Computed values

YCo2B4 (Immm) | r2SCAN meta-GGA | largest local moment: 0.77 Bohr magnetons | Js: 0.00 T | magnitude of the spin polarisation P at the Fermi energy: 0.00 % | energy gain of the FM state over the most stable alternative spin configuration: -20 meV per magnetic atom